Computed values

A (100)-oriented surface of NbCuK2Se4 (#70) (5.7 Å slab) was studied in DFT (r2SCAN), where its mean nearest-neighbour (NN) spacing equals 2.605 Å, its slab thickness between the outermost nuclei equals 6.372 Å and its smallest interatomic separation equals 2.282 Å.
Within DFT (r2SCAN), a (001)-oriented surface of SnLa (#63) (11.0 Å slab) is found to have a mean nearest-neighbour (NN) spacing of 3.134 Å, a slab thickness between the outermost nuclei of 9.094 Å and a smallest interatomic separation of 2.912 Å.
A (11-20)-oriented surface of AuRbCsCl (#160) (14.4 Å slab) was studied in hybrid DFT (HSE06), where its mean nearest-neighbour (NN) spacing equals 3.370 Å, its slab thickness between the outermost nuclei equals 12.61 Å and its smallest interatomic separation equals 3.231 Å.
A (100)-oriented surface of Cu4MnS5 (#82) (4.0 Å slab) was studied in DFT-PBEsol, where its mean nearest-neighbour (NN) spacing equals 2.145 Å, its slab thickness between the outermost nuclei equals 2.803 Å and its smallest interatomic separation equals 2.108 Å.